Simulation summary

With DFT (LDA), we obtain for Hf1 O8 Si2 Sn1 [I-4m2] a reciprocal of the direction-averaged inverse hole effective mass of 2.341 m_0. Calculations on HfZr3O8 [Pm] with DFT-PBE yield a reciprocal of the direction-averaged inverse hole effective mass of 2.205 m_0. Calculations on In1 N2 Sc1 [Cm] with DFT-PBE yield a reciprocal of the direction-averaged inverse hole effective mass of 0.548 m_0. With DFT-PBEsol, we obtain for Ca1 Cl6 Pb2 [I4/mmm] a reciprocal of the direction-averaged inverse hole effective mass of 2.275 m_0. With DFT (r2SCAN), we obtain for Sr2CaHf2O7 [I4mm] (at 1.5 GPa) a reciprocal of the direction-averaged inverse hole effective mass of 1.389 m_0. With optB88-vdW, we obtain for S3 Se1 Zr2 [P3m1] a reciprocal of the direction-averaged inverse hole effective mass of 0.308 m_0. Calculations on cubic CaTiO3 [Pm-3m] with WC (remark: doubtful) yield a reciprocal of the direction-averaged inverse hole effective mass of 1.148 m_0. Calculations on B2 Ba1 S4 [Cc] (-1.2% biaxial strain in the (100) plane) with RPBE yield a reciprocal of the direction-averaged inverse hole effective mass of 1.391 m_0. Calculations on Cs2AgInCl6 double perovskite [Fm-3m] with PBE+D3(BJ) (remark: doubtful) yield a reciprocal of the direction-averaged inverse hole effective mass of 0.689 m_0. Calculations on Al1 Fe2 La1 O6 [R3] with DFT-PBE (remark: doubtful) yield a reciprocal of the direction-averaged inverse hole effective mass of 3.289 m_0. Calculations on an ultrathin sheet of Ge2 Se1 Te1 (-2% uniaxial strain in its plane, at right angles to a shortest lattice vector) with rev-vdW-DF2 yield a reciprocal of the direction-averaged inverse hole effective mass of 0.113 m_0, a strain-induced change in total energy of 1.274 meV/atom and a uniaxial stress as force per unit width (positive for tension) of -0.997 N/m. Calculations on an ultrathin sheet of Hf2 S2 Se4 Zr1 with r2SCAN+rVV10 yield a reciprocal of the direction-averaged inverse hole effective mass of 0.223 m_0. Calculations on C3 Si2 Ti1 [P3m1] with DFT-PBEsol (remark: doubtful) yield a reciprocal of the direction-averaged inverse hole effective mass of 0.755 m_0. With DFT (LDA), we obtain for Br1 I2 Tl3 [P4/mmm] (remark: doubtful) a reciprocal of the direction-averaged inverse hole effective mass of 0.280 m_0. Calculations on Mg1 O4 Zn3 [Pm] (-0.75% biaxial strain in the (010) plane) with DFT-PBEsol yield a reciprocal of the direction-averaged inverse hole effective mass of 0.643 m_0, a strain-induced change in total energy of 0.987 meV/atom and a direction-averaged in-plane stress σ_ip (positive for tension) of -1.598 GPa. With DFT-PBE, we obtain for an ultrathin sheet of yttrium trichloride (remark: doubtful) a reciprocal of the direction-averaged inverse hole effective mass of 3.508 m_0.